Calculated properties

A-site-ordered perovskite BaLaCo2O6 (P4/mmm) was studied in HSE06, where its calculated band gap equals 0.00 eV. orthorhombic aluminum oxyfluoride (AlOF) (Pnma) was studied in HSE06, where its calculated band gap equals 7.46 eV. cubic Sr₄CrTa₃O₁₂ (Im-3m) was studied in r²SCAN+U, where its calculated band gap equals 0.00 eV. monoclinic CaAu₃Sn₃ (P2₁/m) was studied in r²SCAN, where its calculated band gap equals 0.00 eV.